Computed values

gaseous MoF3Cl3, name: trichlorotrifluoromolybdenum by binary-encounter-Bethe (BEB) theory on G0W0 levels//ωB97X-D3(BJ) (remark: not checked against measurements) => total electron ionization cross section at 100 eV 17.1 Å², total electron ionization cross section at 200 eV 14.3 Å², total electron ionization cross section at 500 eV 8.77 Å², total electron ionization cross section at 1000 eV 5.41 Å²